Computed values

Calculations on pseudomorphic V on Al(111) (3 monolayers) with r2SCAN+rVV10 yield a work function of 3.85 eV, a shortest adlayer–Al(substrate) interatomic distance, first adlayer of 2.68 Å, an absolute value of the Hirshfeld-projected spin moment per atom, top layer of 2.04 μ_B and an ε_d − E_F (top layer) of 0.68 eV.
With PBEsol ΔSCF on r2SCAN+rVV10 geometries, we obtain for the (101) surface of α-cristobalite SiO2 with Si-CH3 groups at a coverage of 4.9 nm⁻² (remark: its lab check passed, but had no case like this) a Si 2p3/2 core-electron binding energy (CEBE) in the slab interior at ~4 Å depth, referred to vacuum and anchored to one measured line of 107.22 eV and an O 1s core-electron binding energy (CEBE) in the slab interior at ~4 Å depth, referred to vacuum and anchored to one measured line of 536.80 eV.
Calculations on the Σ5 (210)[001] symmetric tilt grain boundary in rutile SnO2 with r²SCAN (remark: not checked against measurements; may depend on the cell's size) yield a W_sep (work of separation) of 1.68 J m⁻².
Calculations on an In atom (bonded to 6 O; 3.44 Å from the defect) at interstitial H (charge -1; as a hydroxyl; nearest metals Zn at 2.4 Å, Zn at 2.6 Å, In at 2.7 Å, In at 2.7 Å and Zn at 2.8 Å) in amorphous indium gallium zinc oxide with an atomic ratio of In:Ga:Zn = 2:1:3 with r²SCAN (remark: not checked against measurements; a learned potential made the glass; it may ionize in a larger cell; metals trap two of the electrons, and in HSE06 such forms are almost never as stable as charge +1; includes a lasting rearrangement of the glass; without the cell's charged background, about 0.2 eV higher per unit of positive charge; with the core hole its sign may differ) yield an In 1s binding energy shift without final-state effects, relative to the In average in the defect-free film of -0.13 eV and an In 1s binding energy shift in the initial-state approximation, relative to the same atom without the defect of -0.20 eV.
With r²SCAN, we obtain for a freestanding 2.2-nm-thick (111)-oriented thin film of rhodium (Rh) (space group Fm-3m, cubic) (10-atomic-layer-thick film) (remark: this method missed its lab check on elements' work functions; magnetic here, unlike the bulk, perhaps spuriously) a work function of 5.11 eV.
With r2SCAN+rVV10, we obtain for polar orthorhombic Hf0.75Zr0.25O2 (space group 29) with cation-site La at 12.5% and compensating O vacancies on 3.12% of the O sublattice (fully relaxed, one Hf21Zr7La4O62 special quasirandom structure (SQS), single-domain, x_1 along the long axis and x_3 along P, with P referenced to fluorite) (remark: not checked against measurements; uncertain, as one strain is very soft) a piezoelectric coefficient d31 of -4.9 pm/V, a piezoelectric coefficient d32 of -4.1 pm/V, a piezoelectric coefficient d15 of 2.5 pm/V and a piezoelectric coefficient d24 of 8.3 pm/V.
With r2SCAN+rVV10, we obtain for MoCl5 adsorbed on a full inhibitor layer of (dimethylamino)trimethylsilane (bound by SiMe3(NMe2) + H* → SiC3H9* + C2H7N; 2.5 per nm²) on disordered RuO2/Ru(0001) with 3.8 OH nm⁻², a stand-in for ruthenium's native oxide (surface cell area 1.57 nm²) (remark: not checked against measurements; one patch of a glass that a learned potential made) an adsorption energy for molecular (undissociated) adsorption, negative if favorable of -0.71 eV.
Calculations on Sr/Ti co-substituted wurtzite AlN with cation-site fractions of 4.17% Sr and 4.17% Ti (fully relaxed, single Al44Sr2Ti2N48 SQS) with GGA-PBEsol (remark: the same calculation in r2SCAN+rVV10 missed its lab check) yield a piezoelectric coupling coefficient k_t^2 of 8.5 %.
Calculations on a silver substitutional on zinc (AgZn) in wurtzite zinc oxide (q = -1) with r²SCAN (remark: such values missed their lab check, which had only other elements) yield an initial-state Zn 2p ΔBE referenced to the defect-free host (1 atom, distance to defect center 3.2 Å, algebraic minimum over 2 nonequivalent sites at that distance) of -0.50 eV, an initial-state Zn 2p core-level binding energy shift relative to the pristine crystal, averaged over 3 atoms at 3.2 Å from the defect center (higher value of 2 inequivalent site types at that distance) of -0.44 eV and an initial-state contribution to the Zn 2p XPS binding-energy shift from the pristine crystal, averaged over 8 atoms 3.3 Å from the defect centre of -0.49 eV.
Calculations on substitutional Cl at the O site in amorphous InGaZnO4 quenched at 270 K/ps (charge +1, as a chloride ion, with Cl bonded to Ga at 2.28 Å, In at 2.50 Å, Zn at 2.52 Å, Zn at 2.58 Å) with r²SCAN (remark: a learned potential made the glass) yield a highest harmonic vibrational frequency of the defect atoms (host fixed) of 348 cm⁻¹ and an atoms-in-molecules (AIM) charge on that chlorine atom of -0.66 e.
With PBE0-D3(BJ)//ωB97X-D3(BJ), we obtain for the gas-phase dissociative electron attachment e⁻ + CuCp → Cu⁻ + Cp (remark: not checked against measurements) a minimum energy thermochemically required for the reaction at 0 K of 1.05 eV.
With transition-state theory on RPBE with r2SCAN+rVV10's prefactor, we obtain for a single Cu adatom on a monolayer of Cu adopting the in-plane lattice of W(110) (remark: not checked against measurements; the added element's arrangement is assumed) a hopping rate per path in the easiest direction at 25 °C of 9.2e+07 s⁻¹, a hopping rate per path in the easiest direction at 100 °C of 6.9e+08 s⁻¹, a hopping rate per path in the easiest direction at 250 °C of 6.9e+09 s⁻¹ and a hopping rate per path in the easiest direction at 400 °C of 2.5e+10 s⁻¹.
Calculations on the Mg_Cu + O_i defect complex in copper (Cu) (space group Fm-3m, cubic) (108-site supercell, pair separation 4.07 Å, 1 common host neighbor, O coordinated by 6 Cu) with RPBE on rescaled r2SCAN geometries (remark: not checked against measurements) yield an E_bind (> 0 attractive, < 0 repulsive) of 0.022 eV.
Calculations on RuO4* → RuO3* + O* on Ru(10-15) with 8.9 × 10¹⁴ O atoms/cm² present beforehand (supercell area of 1.35 nm²) with harmonic transition-state theory on RPBE//rev-vdW-DF2 (remark: the barrier may be too high, as the path starts above the reactants' lowest state; the layer rearranges into a higher form than its reference, and a lower one may exist; the search may have missed a lower arrangement of the layer; the saddle is mainly another motion than the bond's breaking; may be too fast, as any rise to the separated fragments isn't counted) yield a log10(reaction probability per collision from the gas) at 300 °C, site blocking by the layer ignored of 0.0.
With LDA, we obtain for rutile-type TiO2 with 1 substitutional Mg on the Ti sublattice and 1 vacancy on the O sublattice per 8-formula-unit cell ((101) film with in-plane lattice fixed to SnO2, most favorable arrangement found, P1 symmetry, in the ideal rutile frame, one domain, fixed-cell response at 0 K) (remark: the same calculation in r2SCAN+rVV10 missed its lab check; for one orientation of the dopants; the cell is polar, so this may be a frozen ferroelectric's response; undoped rutile TiO2 comes out much too soft) a lowest principal value of the static dielectric constant κ of 61.3, a middle eigenvalue of ε_static of 68.7 and a static dielectric constant κ along the highest-permittivity principal axis of 152.
Calculations on the gas-phase oxidative addition WCp2 + NH3 → WH(NH2)Cp2 with PBE0-D3(BJ)//ωB97X-D3(BJ) (remark: the same calculation in ωB97M-V missed its lab check on transition metals' reaction enthalpies; strong spin-orbit coupling is left out) yield a ΔH_r(T = 298 K) of -104.1 kJ mol⁻¹.
Calculations on the etch step (*Si)3CH + H2O(g) → (*Si)3C(OH) + H2(g) (H2O replacing H) on 4H-SiC(000-1), with one H on each top C atom (0.98 nm² cell) with r2SCAN+rVV10 (remark: not checked against measurements; on the hexagonally stacked one of this polytype's two terraces) yield an adsorption energy ΔE_ads of the unreacted species (more negative = more strongly bound) of -0.17 eV, a ΣE(isolated products) − ΣE(isolated reactants) of 1.43 eV, a ΔE_rxn from isolated reactants to adsorbed products (before desorption) of 1.38 eV and a desorption energy E_des of the volatile product of 0.05 eV.
With r²SCAN, we obtain for a freestanding 0.76-nm-thick (10-10)-oriented thin film of tungsten carbide (WC) (space group P-6m2, hexagonal) (asymmetric slab of 6 atomic layers, C-terminated top surface, T = 300 K, transport along [1-210]) (remark: not checked against measurements; a lower magnetic state may have been missed; magnetic here, unlike the bulk, perhaps spuriously; functionals differ widely on its moments) a ballistic conductance per unit width at E − E_F = -0.2 eV of 12.1 G₀/nm, a ballistic conductance per unit width at E − E_F = -0.1 eV of 11.7 G₀/nm, a ballistic conductance per unit width at E − E_F = +0.1 eV of 9.06 G₀/nm and a ballistic conductance per unit width at E − E_F = +0.2 eV of 8.09 G₀/nm.
Calculations on S on C's site at the coherent twin boundary on (111) in C (space group Fd-3m) (charge 0) with r²SCAN (remark: not checked against measurements) yield a ΔE_seg (site adjacent to the fault plane, nearest position, negative = segregation favored) of -0.406 eV and a Δγ per 1% of sites (dilute random solution estimate) of 15.2 mJ/m².
Calculations on scandium solute at the Σ11[1-10](113) symmetrical tilt grain boundary in face-centered cubic iridium (solute coverage of one atom per 0.86 nm²) with GGA-PBEsol (remark: only its sign in r2SCAN was checked against measurements) yield a solute-induced change in the work of separation per solute atom in the Rice-Wang model, lowest-energy site on either fracture surface (negative = embrittling) of -0.81 eV.
With one-shot HSE06 on r2SCAN+rVV10 orbitals and geometries, we obtain for an unsupported 8-cation-layer slab model of the (01-12) surface of α-Ga2O3 (corundum, R-3c) (top and bottom surfaces each with 1 HF added per 27 Å², Miller indices of the 5.0 × 5.0 × 13.4 Å cell) (remark: this method missed its lab check; sensitive to the arrangement of H; the k-mesh can miss a band edge) an ionization energy from the bulk VBM averaged over both surfaces of 9.39 eV.
With CCSD(T)//ωB97X-D3(BJ), we obtain for the gas-phase dissociation nPrCOOH → CH3CH2CH2CO + OH (parent molecule: butyric acid) (remark: not checked against measurements) a bond dissociation energy at 0 K of 4.63 eV.
Calculations on polar orthorhombic HfO2 (space group 29) with cation-site Sc at 6.25% and compensating O vacancies on 1.56% of the O sublattice (single-domain (001) epitaxial film at +2% in-plane biaxial strain, single Hf30Sc2O63 SQS, 1 ∥ long axis, 3 ∥ polarization defined relative to the fluorite phase) with r²SCAN (remark: not checked against measurements) yield a piezoelectric tensor component e33 of -1.90 C/m2, a piezoelectric tensor component e31 of -3.22 C/m2, a piezoelectric tensor component e32 of -1.79 C/m2, a piezoelectric tensor component e15 of -0.63 C/m2 and a piezoelectric tensor component e24 of 0.36 C/m2.
With rev-vdW-DF2//r2SCAN+rVV10, we obtain for bis(cyclopentadienyl)dihydridomolybdenum adsorbed on a full inhibitor layer of acetylacetone (enol) (bound by Hacac → C5H7O2* + ½ H2; 3.4 per nm²), less one molecule per cell, on bare TiN(100) slab (surface cell area 1.78 nm²) (remark: not checked against measurements) an adsorption energy for molecular (undissociated) adsorption, negative if favorable of -0.44 eV.
Calculations on GaN(10-10), with one F on each top Ga and one H on each top N with PBEsol ΔSCF on r2SCAN+rVV10 geometries (remark: its lab check passed, but had no case like this) yield a N 1s core-electron binding energy (CEBE) in the slab interior at ~6 Å depth, referred to vacuum and anchored to one measured line of 403.84 eV.
With r²SCAN, we obtain for H migration by the interstitial mechanism in Ni3Si (space group Pm-3m) (at the highest saddle for diffusion in three dimensions, H next to 2 Ni and 1 Si) (remark: rough, from a coarse k-mesh) a defect relaxation volume of 3.6 Å^3.
With GGA-PBEsol, we obtain for Pca2₁ HfO2 (+2% biaxially strained (011) film, homogeneous polarization reversal by polar/spacer layer interchange) (remark: the same calculation in r2SCAN+rVV10 missed its lab check; real films switch at far lower fields) an E_c,int from the path's maximum slope, forward direction of 13.1 MV/cm and an E_c (intrinsic, max. path slope, backward) of 13.2 MV/cm.
Calculations on the gas-phase dissociation SiMe2(NH2)2 → SiMe(NH2)2 + CH3 with B2GP-PLYP-D3(BJ)//ωB97X-D3(BJ) (remark: not checked against measurements) yield a bond dissociation energy at 0 K of 3.87 eV.
Calculations on the deprotonation of [VO(O2)(OH)(H2O)2] in water to give [VO(O2)(OH)2]⁻, H2O and H⁺ (ligand, in any protonation state: peroxide) with ωB97M-V/SMD//B3LYP-D4 with 12 explicit outer waters (remark: this method missed its lab check; the method's mean absolute error on like measurements is 1.6 log units) yield a pKa (25 °C) of 2.6 and a standard molar Gibbs energy of reaction at 25 °C of 14.8 kJ mol⁻¹.
Calculations on interstitial C near the interface of SiO2 on 4H-SiC(1-100) (0.2 Å into the 4H-SiC from interface 1, bonded to 1 C + 1 O at charge +2, bonded to 1 C + 1 O + 1 Si at charge -4) with HSE06 (remark: one site in one model; its depth differs with its charge; this method missed its lab check) yield an isotropic part of the C-13 hyperfine tensor on the atom with the most spin, charge state -3 of 347.4 MHz.
Calculations on lanthanum-doped wurtzite GaN (16.7% of cation sites) ((0001)-oriented film at -1% biaxial strain, single Ga40La8N48 special quasirandom structure, monodomain) with r2SCAN+rVV10 (remark: not checked against measurements) yield a piezoelectric tensor component e33 of 0.78 C/m2, a piezoelectric tensor component e31 of -0.60 C/m2, a piezoelectric tensor component e15 of -0.54 C/m2 and a piezoelectric stress constant e31,f of a clamped thin film of -0.88 C/m2.
Calculations on a slab model of the monoclinic Hf0.5Zr0.5O2 (-101) surface (P21/c, free-standing, 5 cation layers) (Hf and Zr ordered on alternating planes, unpassivated) with r2SCAN+rVV10 (remark: not checked against measurements) yield a surface stress component parallel to the 5.21 Å lattice vector (positive = tensile) of -1.86 N/m, a surface stress component perpendicular to the 5.21 Å axis (positive in tension) of 5.00 N/m and an abs. shear surface stress (along the 5.21 Å cell axis) of 0.19 N/m.